Density, by material and method

### stannite-type Cu2HgSiTe4
| source | value | notes |
|---|---|---|
| lab | 6.551 g/cm³ | stannite, 300 K, X-ray |
| lab | 6.5416 g/cm³ | tetragonal, calculated from X-ray cell |
| r²SCAN+rVV10 | 6.53 g/cm³ | calculated |
| PBEsol | 6.552 g/cm³ | calculated |
| HSE06 | 6.378 g/cm³ | calculated |

### NaMnF3 (Pnma)
| source | value | notes |
|---|---|---|
| lab | 3.492 g/cm³ | X-ray density |
| lab | 3.48 g/cm³ | - |
| lab | 3.508 g/cm³ | X-ray density |
| PBE | 3.4 g/cm³ | calculated |
| HSE06 | 3.49 g/cm³ | calculated |
| r2SCAN | 3.57 g/cm³ | calculated |

### Cs2MnP2O7 (Pnma)
| source | value | notes |
|---|---|---|
| lab | 3.775 g/cm³ | calculated from X-ray cell |
| r²SCAN+U | 3.76 g/cm³ | calculated |

### K2ZrSi3O9 (P63/m)
| source | value | notes |
|---|---|---|
| lab | 3.1 g/cm³ | wadeite, single crystal, natural mineral, minor Ti and Na |
| lab | 3.115 g/cm³ | wadeite |
| lab | 3.16 g/cm³ | wadeite, calculated from X-ray cell |
| HSE06 | 3.07 g/cm³ | calculated |
| r2SCAN | 3.1 g/cm³ | calculated |
| r²SCAN+rVV10 | 3.15 g/cm³ | calculated |

### silver subfluoride (Ag2F) (P-3m1)
| source | value | notes |
|---|---|---|
| lab | 8.57 g/cm³ | - |
| lab | 8.6 g/cm³ | hexagonal |
| lab | 8.75 g/cm³ | 293 K |
| lab | 8.78 g/cm³ | calculated from crystal structure, X-ray density |
| r2SCAN | 8.77 g/cm³ | calculated |
| HSE06 | 8.47 g/cm³ | calculated |
| PBEsol | 9.041 g/cm³ | calculated |

### EuF3 (Pnma)
| source | value | notes |
|---|---|---|
| lab | 6.78 g/cm³ | orthorhombic |
| lab | 6.7 g/cm³ | 298 K |
| lab | 6.793 g/cm³ | orthorhombic YF3 type, X-ray density, X-ray diffraction |
| r2SCAN | 6.82 g/cm³ | calculated |
| PBEsol | 6.913 g/cm³ | calculated |

### CsHg (P-1)
| source | value | notes |
|---|---|---|
| lab | 5.91 g/cm³ | KHg type, triclinic |
| r²SCAN+rVV10 | 6.06 g/cm³ | calculated |
| r2SCAN | 5.67 g/cm³ | calculated |
| PBE | 5.25 g/cm³ | calculated |

### Na3BN2 (P21/c)
| source | value | notes |
|---|---|---|
| lab | 2.15 g/cm³ | monoclinic, X-ray density from lattice parameters |
| r2SCAN | 2.19 g/cm³ | calculated |
| r²SCAN+rVV10 | 2.22 g/cm³ | calculated |

### Yb (Fm-3m)
| source | value | notes |
|---|---|---|
| lab | 6.977 g/cm³ | fcc |
| r2SCAN | 8.18 g/cm³ | calculated |

### Ca7NbSi4O17F (Pc)
| source | value | notes |
|---|---|---|
| lab | 3.32 g/cm³ | niocalite, measured specific gravity, natural crystal |
| lab | 3.3 g/cm³ | niocalite, calculated from X-ray cell |
| r2SCAN | 3.29 g/cm³ | calculated |

### Mg2SiO4 (Pnma)
| source | value | notes |
|---|---|---|
| lab | 3.21 g/cm³ | olivine |
| lab | 3.222 g/cm³ | forsterite, 298 K, specific gravity |
| lab | 3.27 g/cm³ | forsterite, single crystal, synthetic, grown from boric acid flux |
| lab | 3.2 g/cm³ | forsterite |
| r2SCAN | 3.64 g/cm³ | calculated |

### cubic MoF6 (Im-3m)
| source | value | notes |
|---|---|---|
| lab | 2.88 g/cm³ | body-centred cubic, 278 K |
| r²SCAN+D4 | 2.66 g/cm³ | calculated |
| HSE06+D3 | 2.71 g/cm³ | calculated |
| optB86b-vdW | 2.67 g/cm³ | calculated |

### Ba2BiInS5 (Cmc21)
| source | value | notes |
|---|---|---|
| lab | 5.118 g/cm³ | single crystal, 293 K, X-ray density, single-crystal X-ray diffraction |
| r2SCAN | 5.04 g/cm³ | calculated |
| HSE06 | 5.06 g/cm³ | calculated |
| r²SCAN+rVV10 | 5.15 g/cm³ | calculated |

### Na4Li5(BO3)3 (C2/c)
| source | value | notes |
|---|---|---|
| lab | 2.397 g/cm³ | single crystal, X-ray density, X-ray diffraction |
| r2SCAN | 2.41 g/cm³ | calculated |

### tetragonal CsO2
| source | value | notes |
|---|---|---|
| lab | 3.8 g/cm³ | tetragonal |
| lab | 3.77 g/cm³ | tetragonal, 298 K |
| PBEsol | 4.102 g/cm³ | calculated |
| r2SCAN | 3.954 g/cm³ | calculated |
| PBE | 3.74 g/cm³ | calculated |

### Tb3Si2S8I (C2/c)
| source | value | notes |
|---|---|---|
| lab | 4.858 g/cm³ | single crystal, calculated from X-ray cell |
| r2SCAN | 4.8 g/cm³ | calculated |
| r²SCAN+rVV10 | 4.88 g/cm³ | calculated |